Computed values

TlPbBr₃ (R3c) was studied in r2SCAN+rVV10, where its average electron effective mass equals 1.06 m_0.

Within MGGAC, ordered Sc₀.₆In₀.₄N (I4/mmm) is found to have an average electron effective mass of 0.36 m_0.

BeZn3S4 (I-42m) was studied in PBEsol, where its average electron effective mass equals 0.22 m_0.

Within rVV10, Hf₂ZrSSe₅ (P3m1) is found to have an average electron effective mass of 0.49 m_0.

Within r2SCAN, Lu₃Cu₂AgO₆ (C2/m) is found to have an average electron effective mass of 0.63 m_0.

Within LDA, LiNbOsPb (F-43m) is found to have an average electron effective mass of 0.40 m_0.

Within PBEsol+D3(BJ), Li₂In₂TeSe₃ (C2) is found to have an average electron effective mass of 0.20 m_0.

Within LDA, Ca2Au2SeTeF2 (P4mm) is found to have an average electron effective mass of 0.16 m_0.

Within r2SCAN, HgTl2SnBr4 (C2/m) is found to have an average electron effective mass of 0.31 m_0.

InGa5Se6 (Cm) was studied in HSE06+D3(BJ), where its average electron effective mass equals 0.20 m_0.

Within r2SCAN, CsAlC₂S₂O₄ (P1̄) (remark: doubtful) is found to have an average electron effective mass of 2.06 m_0.

In₂Se₅ (I4/m) was studied in MS-PBEl, where its average electron effective mass equals 0.25 m_0.

Within r2SCAN+rVV10, NaYIn₂I₆ (R3) is found to have an average electron effective mass of 1.31 m_0.

Sr₄As₂ClBr (P2/m) was studied in r2SCAN (remark: doubtful), where its average electron effective mass equals 0.44 m_0.

GaBNP (P3m1) (-3.6% biaxial strain in the (0001) plane, other dimensions held) was studied in optB88-vdW, where its average electron effective mass equals 0.26 m_0.

Within r2SCAN, MgYGaO₄ (Imma) is found to have an average electron effective mass of 0.35 m_0.

Tl₂SCl₆ (Fm3̄m) was studied in r2SCAN, where its average electron effective mass equals 0.55 m_0.

Within HSE06, YInSc₂B₂N₆ (Cm) (remark: doubtful) is found to have an average electron effective mass of 0.55 m_0.

Within BEEF-vdW, TiHf₂S₂Se₄ (C2) (remark: doubtful) is found to have an average electron effective mass of 0.65 m_0.

Within r2SCAN, Cd₂AsI (I4̄2d) is found to have an average electron effective mass of 0.11 m_0.

Within PBEsol, SrMgAlNbO6 (F-43m) is found to have an average electron effective mass of 0.38 m_0.

Within HISS, RbCdIrBr₄Cl₂ (C2) is found to have an average electron effective mass of 1.92 m_0.

TlNaTeBr₄Cl₂ (C2) was studied in rSCAN (remark: doubtful), where its average electron effective mass equals 1.05 m_0.

Within GLLB-SC, CaHgSe₂ (R3̄m) is found to have an average electron effective mass of 0.13 m_0.